First-principles data

Compound, Space group, System, Method, Remark, Result
LiGaS2 (lithium thiogallate), "P3m1, #156", -, PBEsol, -, elastic constant C44 11.24 GPa; Poisson's ratio (Hill average) 0.325; longitudinal speed of sound in a polycrystal 4.756 km/s; transverse speed of sound in a polycrystal 2.420 km/s; elastic Debye temperature 297.2 K
Sr2CdAlBi4, "I-4m2, #119", (001)-plane biaxial strain: -1.5%, PBE, -, strain normal to the (001) plane 2.077 %
ordered Mg0.75Zn0.25O, "R3m, #160", -, MACE-MPA-0+D3(BJ) (machine-learned potential), -, formation energy -2.54 eV/atom
PbSi7C8, "P3m1, #156", -, GLLB-SC, -, calculated band gap 0.59 eV
Y3AlO6, "R3, #146", -, r2SCAN, doubtful: it includes the strain energy of another functional's geometry, formation energy -3.67 eV/atom
GeSi2O6, C222, -, rSCAN, -, calculated smallest direct gap 5.326 eV
Hf3WSi2, "C2, #5", -, PET-MAD-S 1.6 (machine-learned potential), without LO-TO splitting, highest zone-center phonon 405 cm-1
Ga4Br7, "R-3m, #166", (0001)-plane biaxial strain: +0.75%, PBEsol, -, electron effective mass 0.48 m_e